Calculated properties

compound; space group; theory; result; measured
ZnInGaO4; R3m; DFT-r2SCAN; "crystallographic density D_x 6.37 g/cc; energy relative to competing phases 23 meV atom⁻¹; E_coh 4.43 eV atom⁻¹"; ZnInGaO4 (amorphous): density 5.9 g/cm³ (film, X-ray reflectivity)
Co2MnAl; No. 225; DFT-r2SCAN; "crystallographic density D_x 7.33 g/cc; energy relative to competing phases 7 meV atom⁻¹; E_coh 4.41 eV atom⁻¹; density of states at the Fermi level 0.41 per eV per atom"; -
Sr2Ca6Ir; No. 225; DFT-r2SCAN; "crystallographic density D_x 2.70 g/cc; energy relative to competing phases 17 meV atom⁻¹; E_coh 2.72 eV atom⁻¹; density of states at the Fermi level 0.82 per eV per atom"; -
Cu2InAlS4; No. 82; r2SCAN+rVV10; "crystallographic density D_x 4.22 g/cc; energy relative to competing phases 4 meV atom⁻¹; E_coh 4.17 eV atom⁻¹"; -
tetragonal PbTeO3; -; r2SCAN+rVV10; "crystallographic density D_x 7.62 g/cc; energy relative to competing phases -13 meV atom⁻¹; E_coh 4.10 eV atom⁻¹"; PbTeO3 (triclinic, P-1): density 7.356 g/cm³ (X-ray density)
LaIrAs; I41md; DFT-r2SCAN; "crystallographic density D_x 10.14 g/cc; energy relative to competing phases 52 meV atom⁻¹; E_coh 5.80 eV atom⁻¹; density of states at the Fermi level 0.52 per eV per atom"; -
Sc2BiS; No. 166; DFT-r2SCAN; "crystallographic density D_x 6.26 g/cc; energy relative to competing phases 94 meV atom⁻¹; E_coh 4.72 eV atom⁻¹; density of states at the Fermi level 0.52 per eV per atom"; -
LiOH·H2O; No. 12; optB86b-vdW; "crystallographic density D_x 1.53 g/cc; energy relative to competing phases -21 meV atom⁻¹"; density 1.51 g/cm³ (293 K)
Hg2SnSiAs4; No. 82; r2SCAN+rVV10; "crystallographic density D_x 6.79 g/cc; energy relative to competing phases 28 meV atom⁻¹; E_coh 2.78 eV atom⁻¹; density of states at the Fermi level 0.00 per eV per atom"; -
beta-LiAg; No. 221; DFT-r2SCAN; "crystallographic density D_x 6.12 g/cc; energy relative to competing phases 8 meV atom⁻¹; E_coh 2.38 eV atom⁻¹; density of states at the Fermi level 0.28 per eV per atom"; density 5.99 g/cm³ (CsCl type)
Zr6CuBi2; No. 189; r2SCAN+rVV10; "crystallographic density D_x 8.53 g/cc; energy relative to competing phases -32 meV atom⁻¹; E_coh 5.37 eV atom⁻¹; density of states at the Fermi level 0.76 per eV per atom"; -
YInTe3; No. 40; DFT-r2SCAN; "crystallographic density D_x 4.88 g/cc; energy relative to competing phases 27 meV atom⁻¹; E_coh 3.72 eV atom⁻¹"; -
calcium-ferrite-type CaCo2O4; -; DFT-r2SCAN; "crystallographic density D_x 5.66 g/cc; energy relative to competing phases 33 meV atom⁻¹; E_coh 5.16 eV atom⁻¹"; -
Cu2ZnSnTe2Se2; No. 1; DFT-r2SCAN; "crystallographic density D_x 5.84 g/cc; energy relative to competing phases 31 meV atom⁻¹; E_coh 3.12 eV atom⁻¹"; -
wolframite-type ScTaO4; -; r2SCAN+rVV10; "crystallographic density D_x 6.94 g/cc; energy relative to competing phases -75 meV atom⁻¹; E_coh 7.49 eV atom⁻¹"; -
rock-salt LuS; -; DFT-r2SCAN; "crystallographic density D_x 8.92 g/cc; E_coh 5.71 eV atom⁻¹; density of states at the Fermi level 0.406 per eV per atom"; -